Calculated properties

Crystal  Space group  System  Functional  Result  expt.
inverse trirutile Cr2WO6  P42/mnm  wavelength: 193  HSE06 with independent particles  HSE06 absorption coefficient at 193 nm 73.90 per μm; independent-particle optical dielectric constant from the HSE06 band structure 5.33; V$_{d}$ (HSE06 bands) 16.2  -
Cu2BeGe2Si3As8  P-4  wavelength: 193  HSE06 with independent particles  HSE06 absorption coefficient at 193 nm 168.44 per μm; independent-particle optical dielectric constant from the HSE06 band structure 12.09  -
La2Pt2O7  Fd-3m  wavelength: 193  HSE06 with independent particles  HSE06 absorption coefficient at 193 nm 81.43 per μm; independent-particle optical dielectric constant from the HSE06 band structure 5.53  -
Ba1 La2 Mn1 S5  I4/mcm, #140  wavelength: 193  HSE06 with independent particles  HSE06 absorption coefficient at 193 nm 117.42 per μm; independent-particle optical dielectric constant from the HSE06 band structure 5.92  -
MoO3  Pna21  wavelength: 193  HSE06 with independent particles  HSE06 absorption coefficient at 193 nm 108.46 per μm; independent-particle optical dielectric constant from the HSE06 band structure 5.16; V$_{d}$ (HSE06 bands) 15.4  MoO3 (Pnma): electronic permittivity = 5.7